crystal; symmetry; case; functional; remark; result
(010)-oriented Ag3TeSe4 surface; Pmn21; 14.5 Å thin film; r2SCAN+SOC; -; N(E) within ~0.2 eV of EF 0.523 states/eV per atom
(110)-oriented FePt4Pd surface; P4/mmm; 7.7 Å thin film; r²SCAN; -; "N(E) within ~0.2 eV of EF 0.980 states/eV per atom; near-EF spin polarization -19.11 %; largest atomic spin magnetic moment 3.436 μB"
Au2SnBi; -; film, in (001) orientation,, approximately 8 Å in thickness, {10-10}-oriented with respect to the parent hexagonal axes; LDA; -; N(E) within ~0.2 eV of EF 0.488 states/eV per atom
(110)-oriented Mg2Y3Ag surface; P4/mmm; 10.4 Å thin film; BEEF-vdW; -; N(E) within ~0.2 eV of EF 1.246 states/eV per atom
(110)-oriented TiTaCo2 surface; P4/mmm; 4.0 Å thin film; GGA-PBEsol; -; N(E) within ~0.2 eV of EF 0.993 states/eV per atom
(11-20)-oriented LaTaSi3 surface; P63/mmc; 12.4 Å thin film; r2SCAN+SOC; -; N(E) within ~0.2 eV of EF 0.558 states/eV per atom
Hf2PdAu3; P4mm; -; HSE; -; N(E) within ~0.2 eV of EF 0.192 states/eV per atom
(001)-oriented Zr2NiCu surface; P21/m; 17.8 Å thin film; r2SCAN+rVV10+SOC; -; N(E) within ~0.2 eV of EF 0.812 states/eV per atom
(110)-oriented CsCl-type ScAu surface; -; 4.7 Å thin film; r2SCAN+SOC; -; N(E) within ~0.2 eV of EF 0.802 states/eV per atom
(100)-oriented Sc4SiSe3 surface; I4/mmm; 8.1 Å thin film; HSE; doubtful; N(E) within ~0.2 eV of EF 0.306 states/eV per atom
(010)-oriented LaYNiCu surface; Amm2; 11.3 Å thin film; r²SCAN; -; N(E) within ~0.2 eV of EF 0.785 states/eV per atom
(001)-oriented CaAg2Sn surface; Pmmn; 10.6 Å thin film; v2-sregTM; -; N(E) within ~0.2 eV of EF 0.258 states/eV per atom
(10-10)-oriented MoPd2Au2 surface; P-3m1; 4.8 Å thin film; GGA-PBEsol; -; N(E) within ~0.2 eV of EF 0.623 states/eV per atom
YPtAg; -; film, in (010) orientation,, slab thickness of about 14 Å, surface indexed in the ordered cell; WC; -; N(E) within ~0.2 eV of EF 0.475 states/eV per atom
(100)-oriented BaZnAlSi2 surface; I-4m2; 8.9 Å thin film; PBEsol+D3(BJ); -; N(E) within ~0.2 eV of EF 0.305 states/eV per atom
PdPS (palladium phosphide sulfide); P213; (001) face, 8.7 Å thin film; r²SCAN; -; N(E) within ~0.2 eV of EF 0.419 states/eV per atom